Formula & System & Functional & Remark & net Bader charge on the atoms originating from the gas at the transition state [e] & net Bader charge on the atoms originating from the gas, with the products adsorbed [e] \\
\hline
amorphous SiO$_{2}$ slab terminated with OH at an areal density of 4.1 nm⁻² & etch step (*O)2SiF2 + CH3F(g) → (*O)SiF3 + *OCH3 (CH3F breaking the Si-O back bond; once the site has reacted with 1 HF), cleavage of the 1.61 Å bond of the Si initially coordinated by F at 1.57 and 1.58 Å and O at 1.60 and 1.61 Å, cell area 1.45 nm² & r²SCAN+rVV10 & one patch of a glass that a learned potential made; one site of one small amorphous model; the surface is metastable, as it has a lower form; charges from the smooth valence density & -0.10 & -0.24 \\